DFT results

r2SCAN predicts that P3TeO9 (space group Cc) has an avg. Bader charge (P) of 3.88 e, an avg. Bader charge (Te) of 2.07 e and an avg. Bader charge (O) of -1.52 e. r2SCAN predicts that Zr₄RhIr (space group I422) has an avg. Bader charge (Zr) of 1.09 e, an avg. Bader charge (Rh) of -1.96 e and an avg. Bader charge (Ir) of -2.42 e. r2SCAN predicts that ScFeSi₂ (space group Pbam) has an avg. Bader charge (Sc) of 1.49 e, an avg. Bader charge (Fe) of -0.29 e and an avg. Bader charge (Si) of -0.60 e. r2SCAN gives RhIrZn4Si2 (space group P-6m2) an avg. Bader charge (Rh) of -1.44 e, an avg. Bader charge (Ir) of -2.24 e, an avg. Bader charge (Zn) of 0.43 e and an avg. Bader charge (Si) of 0.98 e. r2SCAN+rVV10 predicts that CaLa₂N (space group R3̄m) has an avg. Bader charge (La) of 0.88 e and an avg. Bader charge (N) of -1.83 e. r2SCAN+rVV10 predicts that TiNbSe₄ (space group C2/m) has an avg. Bader charge (Ti) of 1.66 e, an avg. Bader charge (Nb) of 1.66 e and an avg. Bader charge (Se) of -0.83 e. r2SCAN+rVV10 predicts that TlYbSe₂ (space group R3̄m) has an avg. Bader charge (Tl) of 0.58 e, an avg. Bader charge (Yb) of 1.74 e and an avg. Bader charge (Se) of -1.16 e. r2SCAN gives YRh₂Ir₃ (space group P6/mmm) an avg. Bader charge (Y) of 1.89 e, an avg. Bader charge (Rh) of -0.28 e and an avg. Bader charge (Ir) of -0.44 e. r2SCAN+rVV10 predicts that C₇H₉NO₂S (space group P1) has an avg. Bader charge (C) of -0.05 e, an avg. Bader charge (H) of 0.16 e, an avg. Bader charge (O) of -1.40 e, an avg. Bader charge (N) of -1.46 e and an avg. Bader charge (S) of 3.22 e. r2SCAN predicts that LaY₄Se₅ (space group C2/m) has an avg. Bader charge (La) of 1.41 e, an avg. Bader charge (Y) of 1.71 e and an avg. Bader charge (Se) of -1.65 e. r2SCAN+rVV10 gives BGGS (space group C2/c) an avg. Bader charge (Ba) of 1.56 e, an avg. Bader charge (Ga) of 1.34 e, an avg. Bader charge (Ge) of 1.41 e and an avg. Bader charge (S) of -0.94 e. r2SCAN+rVV10 predicts that K₂ReBr₄F₂ (space group C2/m) has an avg. Bader charge (K) of 0.87 e, an avg. Bader charge (Re) of 1.85 e, an avg. Bader charge (Br) of -0.54 e and an avg. Bader charge (F) of -0.72 e.